F-43m phase of GaSb with Ge-for-Sb substitution at 6.25% of the Sb positions (doping level 1.1×10²¹ cm⁻³), neutral dopant in a periodic supercell, lattice parameters fixed at undoped r2SCAN+rVV10 values, -43m site symmetry by DFT (r2SCAN) (remark: not checked against measurements) -> average bond length around Ge 2.460 angstrom, displacement Δr of Ge relative to the host lattice site 0.00 angstrom, ⟨dNN⟩ of the replaced atom in the pure host 2.643 angstrom